DFT results

According to rVV10, a freestanding sheet of ThSe₂Cl₂ [C2/m, #12] (1L nanosheet) has a cleavage energy Ecl of 0.28 J/m².
At the DFT (PBEsol) level, a (001)-oriented surface of Mn-Pd compound Mn₂Pd₃ [I4/mmm, #139] (15.5 Å thick layer) (remark: not the ground state) shows an electron work function of 4.72 eV.
According to HSE06 hybrid DFT, a (110) surface slab of V-Mo compound V₂Mo (slab thickness of about 11 Å) has a density of states N(E) averaged over approximately EF ± 0.2 eV of 0.751 states/eV per atom.
At the DFT-LDA level, a (101̄0)-oriented surface of Y-Pd-Zn-Al compound Y₄PdZn₂Al [R3̄m, #166] (4.3 Å thick layer) shows a calculated energy gap of 0.00 eV.
According to DFT (PBEsol), a neutral Ga-site vacancy (V_Ga) (6-fold site) in magnesium zinc gallium oxide MgZnGa₄O₈ [C2/m, #12] (28-atom supercell) has a net magnetic moment of the simulation cell (spin only) of 3 μ_B and a largest single-site spin moment (m_max) of 0.416 μ_B.
At the HSE12s level, the Ta-W-Mo compound TaW₂Mo₄ [Cm, #8] shows a calculated energy gap of 0.00 eV.
At the HSE06 hybrid DFT level, the (10-11) surface of BaMg2Ag2Ga2 [R-3m] (3.9 Å film) shows a density of states N(E) averaged over approximately EF ± 0.2 eV of 0.446 states/eV per atom.
At the HSE06 hybrid DFT level, the Gd-Lu-Ti-Ir compound GdLuTi₄Ir₄ [Cmmm, #65] shows a density of states N(E) averaged over approximately EF ± 0.4 eV of 0.592 states/eV per atom, a spin polarization around the Fermi energy of 3.32 %, a largest single-site spin moment (m_max) of 7.355 μ_B and an excess enthalpy over a mechanical mixture of I4/mmm GdTi₂Ir₂ and I4/mmm LuTi₂Ir₂ of 1.472 meV per atom.
According to SG4, a (010)-oriented surface of La-Cu-Sn compound La₈CuSn₂ [P1̄, #2] (19.3 Å thick layer) has a density of states N(E) averaged over approximately EF ± 0.2 eV of 1.066 states/eV per atom.
According to r2SCAN meta-GGA, B-site Te (Te_B) in nickel boride Ni₂B [I4/mcm, #140] (1 out of 8) has an energy of substitution of 4.14 eV.
At the HSE06 hybrid DFT level, the (10-10) surface of Sr2PtIn6 [P-3m1] (22.8 Å film) shows an electron work function of 3.12 eV.
At the HSE06 hybrid DFT level, a (110)-oriented surface of magnesium tin nitride MgSnN₂ [I4̄2d, #122] (5.1 Å thick layer) shows a γ_surf of 1.81 J/m².
According to r2SCAN meta-GGA, Al-site Ta (Ta_Al) in chalcopyrite AgAlSe₂ (1 out of 8) has a net magnetic moment of the simulation cell (spin only) of 2 μ_B and a largest single-site spin moment (m_max) of 1.177 μ_B.
According to r2SCAN meta-GGA, neutral Au on the Bi site (Au_Bi) in K-Au-Bi compound K₅AuBi₂ [R3̄m, #166] (32-atom supercell) (remark: doubtful: the moment doesn't fit the electron count, so bands are partly filled on this k-mesh) has a net magnetic moment of the simulation cell (spin only) of 1.5 μ_B and a largest single-site spin moment (m_max) of 0.086 μ_B.
At the DFT (PBEsol) level, a (001)-oriented surface of Pd-Au-Cu compound Pd₄Au₂Cu₅ [C2/m, #12] (11.6 Å thick layer) shows a γ_surf of 1.68 J/m².
At the SCAN+rVV10 level, Si-site Ga (Ga_Si) in Ni₆SiS₂ [I4mm, #107] (1 out of 4) shows a density of states N(E) averaged over approximately EF ± 0.4 eV of 0.600 states/eV per atom.
At the r2SCAN meta-GGA level, Ti6InGaSe [F-43m] (remark: doubtful: the gap is so narrow that the bands may be inverted) shows a direction-averaged hole mass mh (harmonic mean) of 0.526 m₀.
At the r2SCAN meta-GGA level, the Cr-Fe compound Cr₂Fe [Fmmm, #69] shows a density of states N(E) averaged over approximately EF ± 0.4 eV of 0.729 states/eV per atom, a spin polarization around the Fermi energy of 18.18 % and a largest single-site spin moment (m_max) of 2.477 μ_B.
According to r2SCAN meta-GGA, Bi substituting for Mo in W2MoTe6 [P-6m2] (1 in 4) (remark: doubtful: it includes the strain energy of another functional's geometry) has an energy of substitution of 3.77 eV.
According to mBEEF, a (010)-oriented surface of chromium palladium arsenide CrPdAs [Pnma, #62] (5.7 Å thick layer) has a density of states N(E) averaged over approximately EF ± 0.2 eV of 0.634 states/eV per atom, a spin polarization around the Fermi energy of 4.76 % and a largest single-site spin moment (m_max) of 3.832 μ_B.
According to optB88-vdW, neutral Pd on the Te site (Pd_Te) in tantalum palladium telluride TaPd₆Te [P4/mmm, #123] (32-atom supercell) has a density of states N(E) averaged over approximately EF ± 0.4 eV of 0.516 states/eV per atom.
At the DFT (PBEsol) level, a (110) surface slab of Hf-Rh-Cu compound Hf₃RhCu₂ (approximately 9 Å thick, {110} in cubic notation, with gold replacing the outermost copper) shows an electron work function of 4.18 eV.
According to DFT-LDA, the neutral Si self-interstitial (Siᵢ) in Sn₂GeSi₅ [P3m1, #156] (64-atom supercell, elemental reference states) (remark: doubtful: it includes the strain energy of another functional's geometry) has a formation energy E_f of 1.88 eV.
According to vdW-DF2, a (110)-oriented surface of Y-Pd-Al compound Y₅PdAl₄ [P4/mmm, #123] (7.5 Å thick layer) has a calculated energy gap of 0.00 eV.